Simulation summary

Calculations on substitutional Ag on the Pt site in Fe<sub>3</sub>Pt [#166] (1 in 8) with PBEsol yield a density of states within about 0.4 eV of the Fermi energy of 0.780 states/eV per atom, a DOS spin polarization near E<sub>F</sub> of -44.31 %, a total spin moment per cell of 68.3 μB and a maximum local spin moment of 2.765 μB.
With PBEsol, we obtain for a neutral vacancy on the C sublattice (site 5 of 5) in C<sub>5</sub>CrHfTi<sub>3</sub> [#160] (40-atom cell) a density of states within about 0.4 eV of the Fermi energy of 0.332 states/eV per atom, a DOS spin polarization near E<sub>F</sub> of 15.93 %, a total spin moment per cell of 1.59 μB and a maximum local spin moment of 1.245 μB.
With LDA, we obtain for substitutional As on the Sb site in Cd<sub>2</sub>CsNaSb<sub>2</sub> [#164] (1 in 8) a density of states within about 0.4 eV of the Fermi energy of 0.159 states/eV per atom.
Calculations on a neutral vacancy on the Fe sublattice in AsFeNi [#157] (27-atom cell) with PBEsol (remark: not the ground state) yield a density of states within about 0.4 eV of the Fermi energy of 0.795 states/eV per atom, a DOS spin polarization near E<sub>F</sub> of -45.15 %, a total spin moment per cell of 11.4 μB and a maximum local spin moment of 1.846 μB.
Calculations on a neutral vacancy on the Si sublattice in Al<sub>3</sub>RhSc<sub>2</sub>Si<sub>2</sub>Y [#38] (36-atom cell) with WC yield a density of states within about 0.4 eV of the Fermi energy of 0.397 states/eV per atom.
With r2SCAN, we obtain for Sc2Ni2Se7 [Fd-3m] a density of states within about 0.4 eV of the Fermi energy of 0.379 states/eV per atom.
Calculations on a neutral Nb vacancy (site 1 of 2) in TaNb5Ir2 [P-4m2] (32-atom cell) with optB88-vdW yield a density of states within about 0.4 eV of the Fermi energy of 0.774 states/eV per atom.
With LDA, we obtain for Co7Pd4Ni5 [Pmm2] a density of states within about 0.4 eV of the Fermi energy of 1.216 states/eV per atom, a DOS spin polarization near E<sub>F</sub> of -68.18 % and a maximum local spin moment of 1.785 μB.
Calculations on a neutral Cu-on-Mg antisite (site 2 of 3) in Mg3PdCu [Cmcm] (30-atom cell) with OFR2 yield a density of states within about 0.4 eV of the Fermi energy of 0.340 states/eV per atom.
Calculations on a neutral He interstitial in Mn3Ir4Ga [Pmmm] (32-atom cell) with r2SCAN yield a density of states within about 0.4 eV of the Fermi energy of 0.708 states/eV per atom, a DOS spin polarization near E<sub>F</sub> of 28.00 %, a total spin moment per cell of 40.81 μB and a maximum local spin moment of 3.558 μB.
With HSE06, we obtain for the V_Al× defect (next to 8 Al, 3 Nb and 1 Ti) in intermetallic TiNbWAl9 [Cm] (36 atoms per supercell) a density of states within about 0.4 eV of the Fermi energy of 0.261 states/eV per atom.
Calculations on Ni substituting for Si in β-ZrSi [Cmcm] (1 in 12) with r2SCAN+rVV10 yield a density of states within about 0.4 eV of the Fermi energy of 0.417 states/eV per atom.
With HSE06, we obtain for BiLaNi [#194] a density of states within about 0.4 eV of the Fermi energy of 0.336 states/eV per atom.
Calculations on a neutral vacancy on the P sublattice in P<sub>2</sub>Pd<sub>4</sub>Y [#136] (28-atom cell) with MS0 yield a density of states within about 0.4 eV of the Fermi energy of 0.538 states/eV per atom.
With BLYP, we obtain for L12 TaRh3 [Pm-3m] a density of states within about 0.4 eV of the Fermi energy of 0.641 states/eV per atom.
Calculations on a neutral vacancy on the Ge sublattice in GeV<sub>7</sub> [#139] (32-atom cell) with LDA yield a density of states within about 0.4 eV of the Fermi energy of 1.352 states/eV per atom.
Calculations on substitutional P on the Se site (next to 3 Mo) in MoNbS<sub>3</sub>Se [#8] (1 in 6) with r2SCAN+rVV10 yield a density of states within about 0.4 eV of the Fermi energy of 0.409 states/eV per atom, a DOS spin polarization near E<sub>F</sub> of 6.61 %, a total spin moment per cell of 1.691 μB and a maximum local spin moment of 0.242 μB.
Calculations on Y3Zn2Al7 [R-3m] with HSE06 (remark: doubtful) yield a density of states within about 0.4 eV of the Fermi energy of 0.267 states/eV per atom.
With SG4, we obtain for Al<sub>3</sub>La<sub>6</sub>Ni<sub>4</sub>RuSn [#187] a density of states within about 0.4 eV of the Fermi energy of 0.865 states/eV per atom.
Calculations on neutral Pd on the Ta site in PdTaZn<sub>2</sub> [#123] (32-atom cell) with AM05 yield a density of states within about 0.4 eV of the Fermi energy of 0.484 states/eV per atom.
With PBEsol, we obtain for substitutional Pb on the Sn site in SnTi<sub>2</sub>Zn [#123] (1 in 8) a density of states within about 0.4 eV of the Fermi energy of 0.793 states/eV per atom.
With r2SCAN, we obtain for Au<sub>3</sub>Hf<sub>2</sub>Rh [#99] a density of states within about 0.4 eV of the Fermi energy of 0.412 states/eV per atom.
Calculations on a neutral vacancy on the S sublattice (site 2 of 2) in S<sub>4</sub>Se<sub>3</sub>SiY<sub>8</sub> [#166] (32-atom cell) with PBEsol yield a density of states within about 0.4 eV of the Fermi energy of 0.399 states/eV per atom.
Calculations on substitutional Pd on the Ni site in Hf<sub>2</sub>Ni<sub>2</sub>Ti [#12] (1 in 14) with PBEsol yield a density of states within about 0.4 eV of the Fermi energy of 1.044 states/eV per atom.